Crystal & Space group & Case & Theory & Remark & Result \\
\hline
greenockite (cadmium sulfide) & - & Si on the Cd site (Si_Cd) & r2SCAN+rVV10 & - & silicon Bader net charge at a total defect charge of +2 2.66 e \\
cubic aluminum antimonide (AlSb) & F-43m, #216 & interstitial Si (Si_i) & r2SCAN+rVV10 & - & silicon Bader net charge at a total defect charge of +2 -0.05 e; silicon Bader net charge at a total defect charge of +1 -0.39 e; silicon Bader net charge at a total defect charge of 0 -0.82 e; silicon Bader net charge at a total defect charge of -2 -1.65 e \\
zincblende gallium arsenide & F-43m, #216 & Si on the As site (Si_As) & r²SCAN & - & silicon Bader net charge at a total defect charge of -1 -0.20 e \\
zinc-blende GaP & F-43m & interstitial Si & r²SCAN & - & silicon Bader net charge at a total defect charge of +2 0.93 e \\
CuAu-ordered Ga0.5Al0.5As & - & interstitial Si (Si_i), an ordered alloy & r²SCAN & - & silicon Bader net charge at a total defect charge of +2 0.28 e; silicon Bader net charge at a total defect charge of 0 0.37 e \\
Si on Ti's site in a stack of orthorhombic Hf0.5Zr0.5O2 between TiN(111) electrodes with 5.6 more O per nm² & - & in the electrode's outer plane at interface 1, at a site bonded to 3 N + 3 O, 6.3×10¹³ per cm² & LAK & one site in one model & net atomic charge of Si from Bader analysis 3.17 e \\
Si on Ru's site in a stack of amorphous HfO2 between Ru(0001) electrodes & - & in the electrode's outer plane at interface 1, at a site bonded to 1 Hf + 9 Ru, 10.5×10¹³ per cm² & LAK & one site in one model & net atomic charge of Si from Bader analysis -0.09 e \\
β-Si3N4(0001) facet functionalized with F at 6.0/nm² and NH at 6.0/nm² & - & top Si atom (originally bonded to 3 N and 1 F) carrying 1 Cl (the surface has 1 F fewer), 1.50 nm² cell & r2SCAN+rVV10 & - & atomic charge of Si from Bader analysis 3.18 e; outward movement of the Si atom 0.03 Å; shortest bond distance from the Si atom to the surface 1.69 Å; number of bonds still linking the Si atom to the surface 3 \\
cubic ordered InAs0.25P0.75 & P-43m, #215 & Si on the P site (Si_P), an ordered alloy & r2SCAN+rVV10 & - & silicon Bader net charge at a total defect charge of 0 -0.41 e; silicon Bader net charge at a total defect charge of -1 -0.45 e \\
GaN (000-1) face covered with adsorbed hydrogen & - & neutral Si atom on Ga's site, H on three top atoms in four, 1.05 nm² cell & r2SCAN+rVV10 & the polar slab has an unscreened field & Bader charge of the Si atom (in the fourth atomic layer) 3.13 e; Bader charge of the Si atom (in the sixth atomic layer) 3.13 e \\
clean GaP(110) & - & reaction Si (adatom) + Ga (top layer) → Si (top layer) + Ga (adatom) (incorporation of an adatom), 1.25 nm² cell & r2SCAN+rVV10 & charges from the smooth valence density & Bader charge of the Si atom (as an adatom) 0.35 e; Bader charge of the Si atom (in the top layer) 1.17 e \\
rutile tin dioxide & - & interstitial Si (Si_i) & r²SCAN & - & silicon Bader net charge at a total defect charge of +4 3.30 e; silicon Bader net charge at a total defect charge of +3 3.29 e; silicon Bader net charge at a total defect charge of +2 3.29 e \\